Computed values

InGaZnO4 in a low-density amorphous state at 4.75 g/cm³, O atom (neighbours Ga at 1.85 Å (which has 4 O), Ga at 1.89 Å (3 O), In at 2.21 Å (5 O), In at 2.58 Å (5 O); 3.02 Å from the defect) at interstitial H (charge -1; as H on metal; nearest metals Ga at 1.5 Å, Ga at 3.2 Å and In at 4.0 Å) by DFT-r2SCAN (remark: not checked against measurements; a learned potential made the glass; usually not the lowest form at this charge; without the cell's charged background, about 0.2 eV higher per unit of positive charge; with the core hole its sign may differ) -> initial-state O 1s binding-energy shift (relative to its element's mean in the defect-free film) 0.09 eV, initial-state O 1s binding-energy shift (relative to the same atom without the defect) 0.82 eV